Simulation summary

Formula & Symmetry & System & Functional & Hole conductivity effective mass (directional harmonic mean) [m₀] \\
\hline
KNa2LiO2 & I4mm & - & PBEsol+D4 & 2.585 \\
ordered Hf$_{0.75}$Ti$_{0.25}$S$_2$ & - & two-dimensional structure & GGA-PBEsol & 0.209 \\